First-principles data

According to PBEsol+D3(BJ), SrLi2SiTe4 in I-42m (remark: without LO-TO splitting) has a highest zone-center phonon frequency of 365 cm⁻¹.